Calculations on the conversion of surface-bound N2H4 to surface-bound NH2NH and one H adatom on Ir(211) with acac preadsorbed at an areal density of 1.6 nm⁻² (1.82 nm² cell, acac: acetylacetonate) with harmonic transition-state theory on r2SCAN+rVV10//rev-vdW-DF2 (remark: the same calculation in rev-vdW-DF2 missed its lab check on clean surfaces' barriers; the layer rearranges into a higher form than its reference, and a lower one may exist; the layer has a lower arrangement that the search missed; the layer rearranges into a lower form than its reference; the search may have missed a lower arrangement of the layer) yield a log10 of the forward rate constant in s⁻¹ (200 °C) of 7.2, a log10 of the forward rate constant in s⁻¹ (300 °C) of 8.3, a log10 of the forward rate constant in s⁻¹ (400 °C) of 9.0 and a log10 of the backward rate constant in s⁻¹ (300 °C, per site at unit coverages) of 3.5. With harmonic transition-state theory on rev-vdW-DF2, we obtain for loss of the cyclic C(CHCH3)CHCHCHCH ligand from adsorbed Mo(cyclo-C(CHCH3)CHCHCHCH) to the Mo(110) surface, leaving Mo* (remark: this method missed its lab check on barriers; an adsorbate's ring lies on the surface, and has nearly left its metal) a log10 of the forward rate constant in s⁻¹ (200 °C) of 11.1, a log10 of the forward rate constant in s⁻¹ (300 °C) of 11.5 and a log10 of the forward rate constant in s⁻¹ (400 °C) of 11.7. Calculations on SiH2I2(a) → SiH2I(a) + I(a) on Ti5Si3(0001)-Si/Ti with harmonic transition-state theory on r2SCAN+rVV10//rev-vdW-DF2 (remark: the same calculation in rev-vdW-DF2 missed its lab check on barriers; run without spin, with rev-vdW-DF2's change with spin added; the program warned about an electronic state; an adsorbate has partly split; it probably has a faster way to split) yield a log10 of the forward rate constant in s⁻¹ (200 °C) of 8.9, a log10 of the forward rate constant in s⁻¹ (300 °C) of 9.5 and a log10 of the forward rate constant in s⁻¹ (400 °C) of 9.9. Calculations on the elementary step Rh(CH2CHCH2)3* → Rh(CH2CHCH2)2(CH2CHCH)* + H* on CO-covered Rh(111) with 7.6 preadsorbed CO per nm² (in-plane cell area 1.57 nm²) with harmonic transition-state theory on optB88-vdW//rev-vdW-DF2 (remark: the same calculation in rev-vdW-DF2 missed its lab check on clean surfaces' barriers; an adsorbed state may be short-lived; may be too fast, as any rise to the separated fragments isn't counted) yield a log10 of the forward rate constant in s⁻¹ (200 °C) of 7.8, a log10 of the forward rate constant in s⁻¹ (300 °C) of 8.8 and a log10 of the forward rate constant in s⁻¹ (400 °C) of 9.5. With harmonic transition-state theory on RPBE//rev-vdW-DF2, we obtain for the reaction Cu(P(CH3)3)(Cp)* → Cu(P(CH3)3)* + (Cp)* on Al-terminated θ-CuAl2(001) precovered with 16.4 H per nm² (1.83 nm² cell) (remark: the surface itself rearranges; the layer rearranges into a higher form than its reference, and a lower one may exist; the saddle has no imaginary mode on a rigid slab; may include a further rebuilding of the surface; may be too fast, as any rise to the separated fragments isn't counted; the reactant is unbound in this method, so this means little) a log10 of the forward rate constant in s⁻¹ (200 °C) of 13.0, a log10 of the forward rate constant in s⁻¹ (300 °C) of 13.1 and a log10 of the forward rate constant in s⁻¹ (400 °C) of 13.1. Calculations on the reaction CH3CH(CH3)OH* → CH3CH(CH3)O* + H* on Ru(0001) precovered with 1.9 chd per nm² (1.59 nm² cell, chd: 1,3-cyclohexadiene) with harmonic transition-state theory on r2SCAN+rVV10//rev-vdW-DF2 (remark: the same calculation in rev-vdW-DF2 missed its lab check on clean surfaces' barriers; may be too fast, as any rise to the separated fragments isn't counted) yield a log10 of the forward rate constant in s⁻¹ (200 °C) of 11.3, a log10 of the forward rate constant in s⁻¹ (300 °C) of 11.6 and a log10 of the forward rate constant in s⁻¹ (400 °C) of 11.8. Calculations on Hf(CH3)* + H* → Hf* + CH4* on Hf/N-terminated HfN(100) with harmonic transition-state theory on optB88-vdW//rev-vdW-DF2 (remark: the same calculation in rev-vdW-DF2 missed its lab check on barriers; the saddle is only one stage's, and another may be higher; a lower minimum lies just before the saddle; DFT didn't follow the whole path) yield a log10 of the forward rate constant in s⁻¹ (200 °C, per site at unit coverages) of -0.1, a log10 of the forward rate constant in s⁻¹ (300 °C, per site at unit coverages) of 2.4 and a log10 of the forward rate constant in s⁻¹ (400 °C, per site at unit coverages) of 4.1. Calculations on the conversion of Ru(cyclo[CCHCHCHCHCH])* to Ru* and cyclo[CCHCHCHCHCH]* on RuAl(110) with both Al and Ru in the terminating layer with harmonic transition-state theory on optB88-vdW//rev-vdW-DF2 (remark: the same calculation in rev-vdW-DF2 missed its lab check on barriers; an adsorbate's ring lies on the surface, and has nearly left its metal; the saddle has no imaginary mode on a rigid slab) yield a log10 of the forward rate constant in s⁻¹ (200 °C) of -1.9, a log10 of the forward rate constant in s⁻¹ (300 °C) of 0.7 and a log10 of the forward rate constant in s⁻¹ (400 °C) of 2.5. Calculations on the reaction Ni(CH2CHCH2)(Cp)* → Ni(cyclo[CCHCHCHCH])(CH2CHCH2)* + H* on Al-terminated NiAl(100) with harmonic transition-state theory on r2SCAN+rVV10//rev-vdW-DF2 (remark: the same calculation in rev-vdW-DF2 missed its lab check on barriers) yield a log10 of the forward rate constant in s⁻¹ (200 °C) of -0.8, a log10 of the forward rate constant in s⁻¹ (300 °C) of 1.7, a log10 of the forward rate constant in s⁻¹ (400 °C) of 3.4 and a log10 of the reaction probability per collision from the gas (300 °C) of 0.0. With harmonic transition-state theory on r2SCAN+rVV10//rev-vdW-DF2, we obtain for CH2C(C)O* → CH2CC* + O* on Al/Cu-terminated η2-CuAl(001) (axes b < c < a) (remark: the same calculation in rev-vdW-DF2 missed its lab check on barriers; the surface itself rearranges) a log10 of the forward rate constant in s⁻¹ (200 °C) of -1.2, a log10 of the forward rate constant in s⁻¹ (300 °C) of 1.4, a log10 of the forward rate constant in s⁻¹ (400 °C) of 3.2 and a log10 of the backward rate constant in s⁻¹ (300 °C, per site at unit coverages) of 1.7. Calculations on CH3CH2CH2CH(ads) → CH3CH2CH2C(ads) + H(ads) on hexagonal MoSi2(10-11) (Si termination) with harmonic transition-state theory on RPBE//rev-vdW-DF2 yield a log10 of the forward rate constant in s⁻¹ (200 °C) of 2.9, a log10 of the forward rate constant in s⁻¹ (300 °C) of 4.6, a log10 of the forward rate constant in s⁻¹ (400 °C) of 5.9 and a log10 of the backward rate constant in s⁻¹ (300 °C, per site at unit coverages) of 8.1. With harmonic transition-state theory on RPBE//rev-vdW-DF2, we obtain for the reaction SiH3CH3* → SiH2CH3* + H* on Si-terminated tetragonal WSi2(112) precovered with 8.0 Cl per nm² (1.24 nm² cell) (remark: the surface itself rearranges; the layer rearranges into a lower form than its reference; the layer has a lower arrangement that the search missed; counts from the reactant's rearranged layer; the top may be too high, as its layer is in a higher form than the reactant's; may include a further rebuilding of the surface; the reactant is unbound in this method, so this means little) a log10 of the forward rate constant in s⁻¹ (200 °C) of -16.7, a log10 of the forward rate constant in s⁻¹ (300 °C) of -11.8 and a log10 of the forward rate constant in s⁻¹ (400 °C) of -8.4. Calculations on Si3H8* → SiH3SiH2SiH2* + H* on CoSi2(111), Si-terminated, 3.6 CO nm⁻² precoverage (in-plane cell area 1.12 nm²) with harmonic transition-state theory on optB88-vdW//rev-vdW-DF2 (remark: the same calculation in rev-vdW-DF2 missed its lab check on clean surfaces' barriers) yield a log10 of the forward rate constant in s⁻¹ (200 °C) of 4.9, a log10 of the forward rate constant in s⁻¹ (300 °C) of 6.1, a log10 of the forward rate constant in s⁻¹ (400 °C) of 6.9, a log10 of the backward rate constant in s⁻¹ (300 °C, per site at unit coverages) of 3.8 and a log10 of the reaction probability per collision from the gas (300 °C, if the layer doesn't block it) of -5.3. With harmonic transition-state theory on RPBE//rev-vdW-DF2, we obtain for the reaction Al(CH3CH(CH2)CH3)2* + ZrCpCl3* → Al(CH3CH(CH2)CH3)2Cl* + ZrCpCl2* on Al-terminated D023-ZrAl3(110) (remark: only an estimate, as no saddle converged) a log10 of the forward rate constant in s⁻¹ (200 °C, per site at unit coverages) of 8.2, a log10 of the forward rate constant in s⁻¹ (300 °C, per site at unit coverages) of 8.9, a log10 of the forward rate constant in s⁻¹ (400 °C, per site at unit coverages) of 9.5 and a log10 of the backward rate constant in s⁻¹ (300 °C, per site at unit coverages) of 5.6.